Calculated properties

the reaction Si2H6* → 2 SiH3* on Si-terminated PtSi(011) (axes b < a < c) precovered with 15.8 Si per nm² (1.58 nm² cell) was studied in harmonic transition-state theory on RPBE//rev-vdW-DF2 (remark: the search may have missed a lower arrangement of the layer), where its log10 of the reaction probability per incident gas molecule at 300 °C equals -14.9.
Within harmonic transition-state theory on rev-vdW-DF2, CH3CH(CH3)OH* → CH3CH(CH2)OH* + H* on Rh(111) already carrying 9.9 × 10¹⁴ F adatoms/cm² (1.01 nm² cell) (remark: this method missed its lab check on clean surfaces' barriers; any barrier to entering the layer is left out; may be too fast, as any rise to the separated fragments isn't counted) is found to have a log10 of the probability of reaction per impinging gas molecule at 300 °C, provided the layer does not block it of 0.0.